| Formula | Space group | Method | Result |
|---|---|---|---|
| SnGeBi<sub>4</sub>Te<sub>8</sub> | No. 8 | PET-OMAD-S+D3(BJ) (machine-learned potential) | Hill shear modulus 21.31 GPa; aggregate Young's modulus Y (VRH) 54.95 GPa; ν<sub>VRH</sub> 0.289 |
| InGaAl2N4 | Pm | PET-OMAD-S (machine-learned potential) | Hill shear modulus 91.06 GPa; aggregate Young's modulus Y (VRH) 232.5 GPa; energy of mixing ΔE<sub>mix</sub> (reference states: GaAlN<sub>2</sub> and InAlN<sub>2</sub>, both in space group Pmn21) 19.57 meV per atom; ν<sub>VRH</sub> 0.277; Vickers hardness (empirical model) 13.75 GPa; polycrystalline longitudinal sound velocity 7.562 km s⁻¹ |
| Y<sub>2</sub>ScGaN<sub>4</sub> | No. 160 | PET-OMAD-S (machine-learned potential) | Hill shear modulus 72.82 GPa; aggregate Young's modulus Y (VRH) 192.4 GPa; single-crystal elastic constant C11 312.1 GPa; single-crystal elastic constant C12 136.4 GPa; single-crystal elastic constant C13 91.68 GPa; single-crystal elastic constant C33 347.9 GPa |
| AlIn<sub>3</sub>Ga<sub>2</sub>N<sub>6</sub> | No. 1 | GFN1-xTB (tight binding) | Hill shear modulus 37.40 GPa; aggregate Young's modulus Y (VRH) 98.16 GPa; Γ-point frequency of the computational cell's topmost phonon branch 494.8 cm-1; energy of mixing ΔE<sub>mix</sub> (reference states: AlIn<sub>5</sub>N<sub>6</sub> and AlGa<sub>5</sub>N<sub>6</sub>, both in space group P31m) -61.07 meV per atom; ν<sub>VRH</sub> 0.312; Vickers hardness (empirical model) 5.647 GPa |
| wolframite-type indium tantalate | - | r2SCAN | Hill shear modulus 76.27 GPa; aggregate Young's modulus Y (VRH) 201.8 GPa; ν<sub>VRH</sub> 0.323; polycrystalline longitudinal sound velocity 5.956 km s⁻¹; polycrystalline transverse sound velocity 3.043 km s⁻¹; θ<sub>D</sub>^el 442.3 K |
| LaEuP2O8 | I-4m2 | PET-OMat-S (machine-learned potential) | Hill shear modulus 40.81 GPa; aggregate Young's modulus Y (VRH) 108.2 GPa; single-crystal elastic constant C11 184.1 GPa; single-crystal elastic constant C12 21.57 GPa; single-crystal elastic constant C13 72.66 GPa; single-crystal elastic constant C33 275.9 GPa |
| CaMg<sub>7</sub>Si<sub>4</sub> | No. 215 | MACE-MPA-0+D3(BJ) (machine-learned potential) | Hill shear modulus 33.21 GPa; aggregate Young's modulus Y (VRH) 83.27 GPa; Γ-point frequency of the computational cell's topmost phonon branch 320.5 cm-1; energy of mixing ΔE<sub>mix</sub> (reference states: Mg<sub>2</sub>Si and Ca<sub>2</sub>Si, both in space group Fm-3m) 7.759 meV per atom; ν<sub>VRH</sub> 0.254; polycrystalline longitudinal sound velocity 6.927 km s⁻¹ |
| LaLu<sub>5</sub>ScAlO<sub>12</sub> | No. 8 | MACE-MPA-0+D3(BJ) (machine-learned potential) | Hill shear modulus 51.74 GPa; aggregate Young's modulus Y (VRH) 138.0 GPa; Γ-point frequency of the computational cell's topmost phonon branch 697.4 cm-1; ν<sub>VRH</sub> 0.334; polycrystalline longitudinal sound velocity 5.045 km s⁻¹; polycrystalline transverse sound velocity 2.521 km s⁻¹ |
| AuPb<sub>4</sub> | No. 68 | PET-MAD-S 1.6 (machine-learned potential) | Hill shear modulus 7.51 GPa; aggregate Young's modulus Y (VRH) 21.30 GPa; ν<sub>VRH</sub> 0.417; polycrystalline longitudinal sound velocity 2.145 km s⁻¹; polycrystalline transverse sound velocity 0.808 km s⁻¹; θ<sub>D</sub>^el 88.23 K |
| Hf<sub>3</sub>Zr<sub>2</sub>SnO<sub>2</sub> | No. 5 | MACE-MPA-0 (machine-learned potential) | Hill shear modulus 55.28 GPa; aggregate Young's modulus Y (VRH) 146.7 GPa; Γ-point frequency of the computational cell's topmost phonon branch 394.9 cm-1; ν<sub>VRH</sub> 0.327; polycrystalline longitudinal sound velocity 4.610 km s⁻¹; polycrystalline transverse sound velocity 2.340 km s⁻¹ |
| Zn<sub>3</sub>CdSe<sub>4</sub> | No. 215 | PET-OMAD-S+D3(BJ) (machine-learned potential) | Hill shear modulus 24.29 GPa; aggregate Young's modulus Y (VRH) 64.73 GPa; single-crystal elastic constant C11 84.08 GPa; single-crystal elastic constant C12 54.52 GPa; single-crystal elastic constant C44 33.88 GPa; ν<sub>VRH</sub> 0.332 |
| NaKCl<sub>2</sub> | No. 123 | MACE-MPA-0 (machine-learned potential) | Hill shear modulus 9.65 GPa; aggregate Young's modulus Y (VRH) 24.40 GPa; single-crystal elastic constant C11 29.23 GPa; single-crystal elastic constant C12 14.17 GPa; single-crystal elastic constant C13 8.07 GPa; single-crystal elastic constant C33 36.34 GPa |